Computed values

According to r²SCAN+rVV10, SiH2(NHtBu)2 adsorbed on TiN(111), with a full layer of O in the places of the next N (coverage 0.68 per nm², reacted: its Si on 1 O, rearranged, and in the adsorbate 1 Si-H bond opened and 1 N-H bond formed) (remark: not checked against measurements; an idealized termination; other products may be lower) has a reactive adsorption energy E_ads vs. gas-phase adsorbate (more negative = stronger binding) of -2.54 eV.

At the RPBE//rev-vdW-DF2 level, the surface reaction EtCpH(ads) → EtCp(ads) + H(ads) on Ir(111) (EtCpH: 1-ethylcyclopentadiene) shows an activation barrier relative to the adsorbed reactant of 0.71 eV and an apparent activation barrier, referenced to the gas-phase reactant of 0.05 eV.

According to r2SCAN, the H-N pair (H_i–N_i) in GaN (global-minimum configuration found for each charge state) (remark: not checked against measurements) has a relaxation volume in charge state +1 with the Fermi level at the valence band maximum of 14.4 Å3, a charge-state +1 relaxation volume, Fermi level pinned to the conduction band edge of 20.2 Å3, a biaxial strain coefficient of the formation energy ((001) plane, tensile strain positive) in charge state +1, Fermi energy at the valence-band maximum of -309 meV/%, a rate of change of the formation energy with uniaxial-stress tensile strain along [100], q = +1, Fermi energy at the valence band edge, lowest value over orientations of -147 meV/% and a formation energy change per unit tensile strain under [100] uniaxial stress, highest value over orientations, q = +1, E_F at the valence band maximum of -44 meV/%.

At the r2SCAN level, a vacancy of As next to interstitial H in zinc-blende AlAs [F-43m] (charge -2, Cs symmetry, local vibrational mode: the 3rd highest of 4, a bend or wag of H across its bonds to Al and Al) (remark: less sure, as it changed much in a smaller cell) shows a fraction of the mode's kinetic energy localized on the defect's H atom of 0.69, a fraction of the mode's kinetic energy on one Al atom 1.62 Å from the defect H atom of 0.13, a fraction of the mode's kinetic energy on one Al atom 1.83 Å from the defect H atom of 0.04, a fractional contribution to the mode kinetic energy from an Al atom in the neighbourhood of the defect of 0.03 and a vibration angle of the defect's H atom from a ⟨100⟩ direction of 23 °.

According to PBE0-D3(BJ)//ωB97X-D3(BJ), the gas-phase protolysis NiCp2 + N2H4 → Ni(NH2NH)Cp + CpH (remark: the same calculation in ωB97M-V missed its lab check on activation energies) has a H(TS) − H(separated reactants) at 298 K on the singlet (S = 0) surface of 112.6 kJ mol⁻¹.

At the r2SCAN level, 1/2[1-10](111) slip in cubic InAs [F-43m] (glide-set plane) shows a magnitude of the slip vector of 4.320 Å.

According to ωB97M-V//ωB97X-D3(BJ), the gas-phase dissociative ionization e⁻ + CH2tBu → tBu + CH2⁺ + 2 e⁻ (parent molecule: neopentyl radical) (remark: not checked against measurements) has a thermodynamic energy threshold E_thr at 0 K of 14.30 eV.

According to r2SCAN, a hydroxyl's O at interstitial H (charge +1) in amorphous Ga-Zn oxide (Ga:Zn = 2:1) (remark: such values missed their lab check; a learned potential made the glass; some sites include a lasting rearrangement of the glass) has an unsigned ¹⁷O QCC (C_Q), avg. of 6 sites of 5.15 MHz, a lowest absolute value of C_Q(¹⁷O) across 6 sites of 3.34 MHz, a ¹⁷O C_Q magnitude (max of 6 sites) of 6.38 MHz and a SD (1σ) of abs(C_Q) for ¹⁷O over 6 sites of 1.17 MHz.

According to r2SCAN, the CsCl-type RhAl(110) / about 10 Å of melt-quenched TaN / CsCl-type RhAl(110) junction (the lowest in energy of 3 small samples, listed from the bottom up, close-packed rows parallel) (remark: a learned potential made the glass) has an average Bader charge per N atom in the interlayer of -1.71 e and an average Bader charge per Ta atom in the interlayer of 1.75 e.

At the r2SCAN level, a Ge dangling bond (backed by two O and one Ge) with added H near the interface of GeO2 on Ge(001) (model 2) (a-GeO2 side of interface 1, d = 1.2 Å) (remark: one site in one model; a lower structure may be missing; not checked against measurements) shows an energy of the passivation reaction with respect to free H2 molecules, for a Fermi level at the center of the Ge bandgap (negative values exothermic) of -0.73 eV.

According to r²SCAN+rVV10, a substrate-free ZrO2 film 5 cation layers thick, cut parallel to the (-111) plane of the monoclinic P21/c crystal (with 2 NH in place of 2 O per face in a 44 Å² surface unit cell) (remark: not checked against measurements; sensitive to the arrangement of H; the k-mesh can miss a band edge) has an electron affinity from the bulk CBM, averaged over both surfaces of 1.91 eV.

According to r2SCAN, the ISF lying in the (111) plane of cubic InSb [F-43m] has a planar fault energy of 33.8 mJ/m² and an unrelaxed fault energy of 34.5 mJ/m².

According to r²SCAN+rVV10, B3-type GaN with cation-site occupancies of 12.5% Zn and 12.5% Hf (relaxed lattice parameters and positions (zero stress), one Ga36Zn6Hf6N48 SQS, no configurational averaging) has a Ga effective coordination number of 4.0, a mean Ga bond length of 1.951 Å, a Hf effective coordination number of 4.0, a mean Hf bond length of 2.037 Å, a Zn effective coordination number of 4.0 and a mean Zn bond length of 2.029 Å.

According to HSE06 on r²SCAN+rVV10 geometries, an α-In2Se3 monolayer (at +1% biaxial strain, in a form with sixfold metals and the middle anion centred (AbCaB), on the polar form's lattice) (remark: not checked against measurements) has an energy relative to the polar phase of 242.04 meV per 5-atom cell.

At the HSE06 level, Ag on Si's site in diamond cubic Si [Fd-3m] (charge -1, spin 1, about C3v symmetry, nucleus: Si with 4 Si at 2.32 to 2.36 Å, 3.82 Å from the atom with the most spin, mean of 3 alike) (remark: the ground state is unsure; the isotropic part lacks core polarization) shows a ²⁹Si Fermi contact term of -5.73 MHz and an axial component b of the ²⁹Si hyperfine tensor (A∥ = a + 2b) of -1.14 MHz.

According to RPBE//rev-vdW-DF2, Al(CH3)* → Al* + CH3* on the Al/Ir-terminated IrAl(110) surface (remark: the barrier may be too low, as DFT didn't follow the whole path) has an activation barrier relative to the adsorbed reactant of 1.93 eV.

According to DD-RSH-CAM, substitutional In on the Nb site in trigonal LiNbO3 has a shortest In–O bond length, q = +4 of 1.99 Å, an off-center displacement of In (charge state +4) of 0.60 Å, a shortest In–O bond length, q = +3 of 2.01 Å, an off-center displacement of In (charge state +3) of 0.51 Å, a shortest In–O bond length, q = +2 of 2.03 Å and an off-center displacement of In (charge state +2) of 0.32 Å.

According to ωB97M-V/C-PCM//B3LYP-D4 with no outer waters, the formation of [Fe(NH2OH)3(H2O)3]³⁺ from [Fe(NH2OH)2(H2O)4]³⁺ and NH2OH in water with loss of H2O (ligand, in any protonation state: hydroxylamine) (remark: the same calculation in ωB97M-V/SMD missed its lab check) has a log₁₀ K_bind (25 °C) of 7.0.

According to HSE06 + transition-state theory with r²SCAN prefactors, interstitial H in amorphous In2O3 (180-atom sample no. 5) (remark: a learned potential made the glass; the activation energy is too high, to judge by measurements) has an E_a(D) of the defect (q = +1, 100–400 °C) of 1.32 eV and a log10 of the diffusion pre-exponential factor D_0 in cm²/s, charge state +1, 100 to 400 °C of -0.9.

At the HSE06 level, Pd on Si's site in alpha-quartz SiO2 [P3221] (net spin 1 μB at charge -1 and 0 μB at charge -2, in a metastable form at charge -1) (remark: a lower state was found; such values missed their lab check) shows a 0 K emission peak width (FWHM) for capture of a CBM electron by the -1 charge state of 0.56 eV and a photoluminescence linewidth at 0 K for recombination of a valence-band hole with the defect in charge state -2 of 0.58 eV.

At the r2SCAN level, O vacancy decorated with 2 H atoms near the amorphous Al2O3/amorphous InGaZnO4 interface (a-Al2O3 side of interface 1, d = 5.1 Å) (remark: one site in one model; the passivant doesn't stay bonded at the defect; this method missed its lab check) shows an O–H separation at charge state +4 of 0.972 Å, a harmonic O-H stretch frequency at charge +4 of 3660 cm-1, an anharmonically corrected O-H stretching frequency, q = +4 of 3483 cm-1, a harmonic O-D stretching-mode wavenumber in the +4 charge state of 2665 cm-1 and an anharmonic fundamental O–²H stretch wavenumber, charge state +4 of 2570 cm-1.

At the PBEsol on r²SCAN+rVV10 geometries level, rutile TiO2 with 2 Lu_Ti and 1 V_O per 12-f.u. cell (minimum-energy configuration among those sampled, fully optimized, Pm symmetry, axes as in undistorted rutile, ordered a ≤ b) (remark: not checked against measurements; the rutile cell can't hold a distortion that may lower it) shows a ⟨Z*_aa⟩ of O of -2.73 e, an average O Born charge Z* parallel to b of -2.73 e and a mean cc component of the Born effective charge tensor of O of -3.16 e.

At the rev-vdW-DF2 level, the Ni(CH2CHCH2)2* + O* → Ni(CH2CHCH2)(CH2CHCH)* + OH* step on the (111) surface of Ni (remark: this method puts whole depositions too far uphill) shows an energy change of the surface reaction, each species adsorbed on its own of -0.25 eV.

According to r²SCAN-D4/SMD//B3LYP-D4 with no outer waters, the aqueous equilibrium [WO3(OH)]⁻ + C6H6O2 ⇌ [WO2(C6H4O2)(OH)(H2O)]⁻ (ligand, in any protonation state: catecholate) (remark: not checked against measurements, and ωB97M-V/SMD's mean absolute error on binding constants is 8.1 log units) has a common logarithm of the reaction equilibrium constant at 25 °C of 5.1.

At the ωB97M-V//ωB97X-D3(BJ) level, the production of OH⁻ plus SiCl(OH) by dissociative attachment of a free electron to vapor-phase SiCl(OH)2 (remark: not checked against measurements) shows a thermodynamic energy threshold E_thr at 0 K of 1.55 eV.

At the r2SCAN level, SnO2:Sb (P42/mnm, 2.08% of Sn sites, [Sb] = 5.7×10²⁰ cm⁻³) (periodic charge-neutral doping, pristine r2SCAN lattice constants) (remark: not checked against measurements) shows a Δ(E_F − E_CBM) on switching on spin-orbit coupling for the pristine host in the rigid-band approximation (RBA) at the same n-type carrier density of -0.001 eV.

According to r2SCAN, ZrO2:Gd (18.8 cat%) in the monoclinic P21/c phase with compensating V_O on 4.69% of sites (relaxed lattice parameters and positions (zero stress), one Zr26Gd6O61 SQS, no configurational averaging) (remark: not checked against measurements; 4f levels left out) has a theoretical bandgap (counting any defect levels) of 4.1 eV.

At the DLPNO-CCSD(T)/CBS//B3LYP-D4 plus ωB97M-V/SMD solvation with no outer waters and a literature proton hydration energy level, the aqueous equilibrium [TaO(OH)3(H2O)2] + H3P2O7⁻ + H⁺ ⇌ [Ta(H2P2O7)(OH)3(H2O)] + 2 H2O (ligand, in any protonation state: pyrophosphate) (remark: not checked against measurements, and ωB97M-V/SMD's mean absolute error on binding constants is 8.1 log units) shows a common logarithm of the reaction equilibrium constant at 25 °C of 12.7.

According to r²SCAN+rVV10 on rescaled r²SCAN geometries, an interstitial N atom in cubic OsAl [Pm-3m] (N absorbed from N2 gas into its preferred site, coordinated to 2 Al and 4 Os) (remark: not checked against measurements) has a heat of solution without zero-point correction of 0.89 eV and a solution energy including r2SCAN zero-point energy of 0.93 eV.

At the HSE06 on r²SCAN geometries level, the ISF lying in the (111) plane of cubic GaP [F-43m] (ε_⊥ = +3% (tension positive), energies as enthalpies at the resulting constant normal stress) shows an electron potential-energy step across the fault, towards the cation face of 0.005 eV.

According to PBEsol, YIr4B4 [P42/n] (r2SCAN structure) has a ρλ along the a axis at constant λ of 46.2 ×10⁻¹⁶ Ω m², a (ρ₀λ)_c, constant mean free path of 16.2 ×10⁻¹⁶ Ω m² and a ρλ (constant λ, from direction-averaged σ) of 28.6 ×10⁻¹⁶ Ω m².

At the PBEsol ΔSCF on r²SCAN+rVV10 geometries level, a Zn atom (in C2H5Zn; bonded to C, and to 3 Mo of the surface) of the adsorbed product of the step ZnEt2 → ZnEt* + Et* on bare Mo(110) (coverage 0.89 per nm²) (remark: its lab check passed, but had no case like this; its calibration, in a metal, may not carry over; the product may have lower forms) shows a Zn 2p3/2 binding energy (referenced to the Fermi level, calibrated to one measured line) of 1020.99 eV.